DFT results

We ran r2SCAN+rVV10, against HSE06's band edges on interstitial Cl in trigonal Te (space group P3121) and found that its position of the defect's donor level below E_CBM is 0.16 eV, its EA − EV is 0.44 eV and its min(ET − EV, EC − ET) for the deepest defect level is 0.16 eV.